First-principles data

Task: estimate the rev-vdW-DF2//r2SCAN+rVV10 result for the reaction O-Mn(EtCp)* + H2O → O-Mn(OH)* + EtCpH (co-reactant's ligand exchange; following O-H* + Mn(EtCp)2 → O-Mn(EtCp)* + EtCpH; the grafted Mn is bonded to one O and one OH of the surface) on α-cristobalite SiO$_2$(101) with single silanols (one OH per surface Si) at 4.9 per nm² (1.63 nm² slab cell) (remark: not checked against measurements).
Answer: energy of adsorption before reaction, with negative values for bound states -0.64 eV, reaction energy ΔE, separated reactants → separated products 0.06 eV, product-complex energy relative to the separated reactants (products adsorbed, not yet desorbed) -0.62 eV and energy needed to release the adsorbed product into the gas phase 0.68 eV

Task: estimate the HSE06-D3(BJ)//r2SCAN+rVV10 with a ωB97M-V cluster correction result for the reaction PCl3(g) → PCl2* + Cl* (dissociative adsorption) at the two atoms of one dimer (bare Si and bare Si) on otherwise H-covered Si(001)-2×1 (2.36 nm² cell) (remark: not checked against measurements).
Answer: energy change on reactant adsorption (adsorbed minus separated) -0.97 eV and reaction energy relative to the separated reactants -3.34 eV

Q: What does ωB97M-V//r2SCAN+rVV10 give for the reaction CH4(g) + H* → CH3* + H2(g) (exchange with a surface group; the two bonds swap partners) at a surface Si atom on H-covered 3C-SiC(001)-2×1 (1.52 nm² cell) (remark: not checked against measurements)?
A: The energy of adsorption before reaction, with negative values for bound states is -0.13 eV, the reaction energy ΔE, separated reactants → separated products is 0.31 eV, the product-complex energy relative to the separated reactants (products adsorbed, not yet desorbed) is 0.26 eV and the energy needed to release the adsorbed product into the gas phase is 0.04 eV.

Q: What does rev-vdW-DF2//r2SCAN+rVV10 give for the etch step (*Ge)2GeI2 + I(g) → (*Ge)GeI3 + *Ge• (I• breaking the Ge-Ge back bond; once the site has reacted with 1 HI) on Ge(111) with one H bonded to every outermost Ge atom (lateral cell area of 1.25 nm²) (remark: not checked against measurements; without the halogen atom's spin-orbit coupling)?
A: The energy of adsorption before the reaction step (negative if bound) is -0.74 eV and the reaction energy relative to the separated reactants, at the most favorable site found is -0.94 eV.

Task: estimate the HSE06-D3(BJ)//r2SCAN+rVV10 result for the etch step (*N)2(*NH)Si(OH) + HF(g) → (*N)2(*NH)SiF + H2O(g) (HF replacing OH) on OH/NH-terminated β-Si$_3$N$_4$(0001) (6.0 OH/nm², 6.0 NH/nm²) (periodic slab with a lateral area of 1.50 nm²) (remark: not checked against measurements; the surface is metastable, as it has a lower form).
Answer: energy change on adsorption of the intact reactant (negative if bound) -0.52 eV and overall reaction energy (isolated reactants to isolated products) -0.26 eV

Task: estimate the RPBE//r2SCAN+rVV10 result for the reaction O-Co(C5H5)* + H2O → O-Co(OH)* + CpH (co-reactant's ligand exchange; following O-H* + CoCp2 → O-Co(C5H5)* + CpH; the grafted Co is bonded to two O of the surface) on hydroxylated monoclinic HfO$_2$($\bar{1}$11) surface with terminal and bridging OH densities of 2.3 and 2.3 nm⁻², respectively (1.31 nm² slab cell) (remark: not checked against measurements).
Answer: energy of adsorption before reaction, with negative values for bound states -0.67 eV, reaction energy ΔE, separated reactants → separated products 0.31 eV, product-complex energy relative to the separated reactants (products adsorbed, not yet desorbed) -0.24 eV and energy needed to release the adsorbed product into the gas phase 0.55 eV

Q: What does HSE06-D3(BJ)//r2SCAN+rVV10 give for the ligand transfer O* + TiF4 → O-TiF3* + F*, which hands F to a top Al atom (originally bonded to 3 O) on unmodified α-Al$_2$O$_3$(0001) surface (lateral cell area of 1.37 nm²) (remark: not checked against measurements)?
A: The energy of adsorption before the reaction step (negative if bound) is -4.37 eV and the reaction energy from the separated reactants to the product is -4.42 eV.

Task: estimate the RPBE//r2SCAN+rVV10 result for the etch step (*Ge)(*Si)GeCl2 + H(g) → (*Si)GeHCl2 + *Ge• (H• breaking the Ge-Ge back bond; once the site has reacted with 1 Cl2) on dimerized Si$_{0.5}$Ge$_{0.5}$(100)-(2×1) with all dimer atoms singly capped by chlorine (at a site with one Ge that starts bonded to Cl at 2.18, Cl at 2.27, Si at 2.44 and Ge at 2.52 Å, whose 2.52 Å bond breaks, 1.22 nm² cell) (remark: not checked against measurements; includes the strain of a crowded layer; one random arrangement of the alloy).
Answer: energy change on adsorption of the intact reactant (negative if bound) 0.07 eV and reaction energy at the most favourable site found (product relative to separated reactants) -1.62 eV